interstitial-type H defect near the boundary of non-crystalline La$_{2}$O$_{3}$ on non-crystalline SiO$_{2}$, layer: amorphous La$_{2}$O$_{3}$, distance from interface 2: 1.6 Å, bonded atoms: 1 La + 1 O (charge +1), 3 La (charge -1)
functional: HSE06
remark: one site in one model; a metastable level; the H stays a proton, with its electrons on the stack's own atoms; this method missed its lab check
vertical level above valence band of amorphous La2O3 (charge 0 to +1): 3.11 eV
relaxation energy after the vertical transition (charge 0 to +1): 1.06 eV
mass-weighted displacement ΔQ between the charge states (+1/0): 5.5 amu^½ Å

an O vacancy near the interface of amorphous La2O3 on amorphous HfO2, 4.9 Å into the amorphous La2O3 from interface 1, at a site bonded to 4 La
functional: HSE06
remark: one site in one model; the glass itself may hold the carrier; this method missed its lab check; includes rebonding
vertical level above valence band of amorphous La2O3 (charge 0 to -1): 4.90 eV
relaxation energy after the vertical transition (charge 0 to -1): 0.53 eV
vertical level above valence band of amorphous La2O3 (charge -1 to 0): 3.76 eV
relaxation energy after the vertical transition (charge -1 to 0): 0.61 eV
mass-weighted displacement ΔQ between the charge states (0/-1): 4.1 amu^½ Å